DFT results

an O vacancy with added H near the interface of amorphous SiO2 on amorphous InGaZnO4, 2.2 Å into the amorphous InGaZnO4 from interface 1 / r²SCAN (remark: one site in one model; the passivant doesn't stay bonded at the defect; not checked against measurements) / energy gain on capture of a free H atom (positive if bound) without change of the charge state +1 3.61 eV
H-terminated Si(100)-(2×1), one H per dimer atom, etch step (*Si)SiCl3 → *SiCl + SiCl2(g) (SiCl2 leaving; once the site has reacted with 2 HCl), 1.18 nm² cell / ωB97M-V//r2SCAN+rVV10 (remark: r2SCAN+rVV10 missed its lab check on barriers) / kinetic barrier 1.62 eV / Ea,rev (from the adsorbed products) 0.26 eV / Ea,overall (largest rise from any state to a later one, incl. desorption) 1.76 eV
aqueous cleavage of the Si-N bond of Si(OPO(OH)2)(OH)2-NHSiH3 (a cluster model of nitride in phosphoric acid) by F⁻, 3 further explicit waters, etchant at 1 mol/L, associative path / PBE0-D3(BJ)/SMD//B3LYP-D4 (remark: this method missed its lab check; the change with temperature is unreliable; ωB97M-V's Si-N barriers are far below those from measured etch rates) / log10 of the Eyring rate constant per bond (s⁻¹) at 80 °C and 1 M etchant 7.4
cubic GaAs [No. 216], γ-line for a rigid shift of 1/2[1-10] on the (111) plane, in the shuffle set, with 2×10²⁰ free electrons per cm³ / r²SCAN (remark: not checked against measurements) / unstable stacking energy, atoms relaxed laterally as well as along the fault normal 1178 mJ/m² / u_max/u_slip on the γ-line, relaxed both normal to the plane and sideways 0.5
thin melt-quenched SiC film on fcc Rh(111), layer of 44 atoms per nm², mean of 2 samples, 100 Å² surface cell / PBEsol + Boltzmann transport (remark: the same calculation in r2SCAN missed its lab check; a learned potential made the layer) / surface diffuseness 1 − p (0 = fully specular) 0.865 / slope of film resistivity versus inverse thickness per surface, thick-film limit 4.52 μΩ cm nm
gas-phase reaction TeH(NHtBu) → Te + tBuNH2 / transition-state theory on CCSD(T)//PBE0-D3(BJ) (remark: not checked against measurements; the products need a change of spin) / log10 of the high-pressure-limit rate constant in s⁻¹ at 200 °C -2.3 / log10 of the high-pressure-limit rate constant in s⁻¹ at 300 °C 0.4 / log10 of the high-pressure-limit rate constant in s⁻¹ at 400 °C 2.3
CH₃CH₂CH₂CH* → CH₃CH₂CH₂C* + H* on Al/Rh-terminated RhAl(110) / optB88-vdW//rev-vdW-DF2 (remark: the same calculation in rev-vdW-DF2 missed its lab check) / activation barrier relative to the adsorbed reactant 0.61 eV
Hf(MeCp)2Me(OMe) adsorbed on W(110), with half a layer of O in threefold hollows (2×1), coverage 0.59 per nm², intact / rev-vdW-DF2 (remark: not checked against measurements; at best metastable, as a reacted form is lower in r2SCAN+rVV10) / E_ads (negative for stable adsorption) -1.37 eV
clean (0001) facet of Ru, reaction [C4H8S]H* + RuO4 → [C4H8S]ORuO2(OH)* at a full inhibitor layer of butanethiol (bound by BuSH → C4H9S* + ½ H2; 5.7 per nm²), 1.57 nm² cell, gas at 10 Pa / transition-state theory on optB88-vdW//r2SCAN+rVV10 (remark: not checked against measurements; each molecule is taken to wait as the bound ion; the adsorbed precursor is ionized, so this holds only at about one per cell; with estimated vibrations) / Arrhenius activation energy of the surface reaction starting from the adsorbed state at 250 °C 1.28 eV / log10 of the rate constant from the adsorbed state in s⁻¹ at 250 °C -0.9
hydroxylated monoclinic ZrO2(-111), with 4.5 bridging OH per nm², recoil ejection of OH from the surface, kick along the outward normal to the group OH as a whole, which has 2 O-Zr bonds to the surface and whose O lies 0.39 Å below the highest atom, 1.33 nm² cell at 0 K / r2SCAN molecular dynamics (remark: not checked against measurements; the fragment may still share charge with the slab where its flight was stopped; the threshold for a recoil of one of its atoms alone could be quite different) / recoil energy at the ejection threshold 6.41 eV / ratio of the recoil energy threshold to the removal energy with atoms held fixed 1.14
h-BN, N vacancy defect, at the measured lattice, charge 0, spin 1/2, about Cs symmetry, nucleus: N with 3 B at 1.44 to 1.48 Å, 2.81 Å from the atom with the most spin, mean of 2 alike / r2SCAN on HSE06 geometries (remark: in a test radical the isotropic part was over 25% off the all-electron value) / isotropic hyperfine parameter A_iso of ¹⁴N -1.69 MHz / ¹⁴N anisotropic hyperfine constant b (A∥ = a + 2b) 0.22 MHz
InGaZnO₄ in the amorphous state, Ga atom (bonded to 4 O; 3.69 Å from the defect) at an O vacancy (charge +2; the missing O was bonded to 1 In, 1 Ga and 1 Zn; nearest metals Zn at 2.0 Å, Ga at 2.3 Å, In at 2.5 Å, Ga at 3.1 Å and Ga at 3.3 Å) / LAK on r2SCAN geometries (remark: such values missed their lab check; a learned potential made the glass) / ⁷¹Ga C_Q -9.7 MHz
α-cristobalite SiO₂(101) with surface densities of 2.4 × 10^14 cm⁻² OSiMe3 and 2.4 × 10^14 cm⁻² OH, etch step (*O)Si(CH3)3 + H2O(g) → *OH + Si(CH3)3(OH)(g) (H2O breaking the last Si-O back bond), 1.63 nm² cell / ωB97M-V//r2SCAN+rVV10 (remark: r2SCAN+rVV10 missed its lab check on barriers; a higher saddle may lie on the way) / activation barrier relative to the adsorbed state 1.80 eV / ETS − E_separated reactants 1.06 eV / Ea,rev (from the adsorbed products) 1.68 eV
gaseous Ta(OH)2, name: dihydroxotantalum / binary-encounter-Bethe (BEB) theory on Hartree-Fock orbitals with an ωB97M-V threshold (remark: not checked against measurements; Hartree-Fock's electronic state may differ from DFT's; a ground state's spin is unsure) / total ionisation cross section σ_ion for 8 eV electrons 0.129 Å² / total ionisation cross section σ_ion for 10 eV electrons 0.886 Å² / total ionisation cross section σ_ion for 12 eV electrons 1.61 Å² / total ionisation cross section σ_ion for 15 eV electrons 2.64 Å² / total ionisation cross section σ_ion for 20 eV electrons 4.45 Å² / total ionisation cross section σ_ion for 30 eV electrons 6.81 Å²
ε-ZrH₂ / RPBE + Boltzmann transport with electron-phonon scattering (remark: the same calculation in r2SCAN missed its lab check on Hall coefficients for a constant mean free path) / ordinary low-field Hall coefficient RH for B ∥ a at 295 K (negative for electrons) -5.56 ×10⁻¹⁰ m³/C / ordinary part of the weak-field Hall coefficient at 295 K for H//c (RH < 0 if electron-like) -13.0 ×10⁻¹⁰ m³/C / direction-averaged ordinary low-field Hall coefficient RH at 295 K (negative for electrons) -8.03 ×10⁻¹⁰ m³/C / μ_Hall (295 K, e-ph scattering only, from direction-averaged quantities) 51 cm²/(V s)
amorphous HfO₂ with a surface OH density of 6.7 nm⁻², O atom (bonded to C and Al, and to Hf of the surface) of intact adsorbed AlMe2(OiPr), coverage 0.84 per nm² / PBEsol ΔSCF on r2SCAN+rVV10 geometries (remark: its lab check passed, but had no case like this; one small patch, and a learned potential made the glass) / O 1s BE (vs. E_vac of the adsorbate-free surface, one-point calibration to experiment) 535.94 eV / binding energy offset of the oxygen 1s photoemission peak from the substrate's own peak 1.43 eV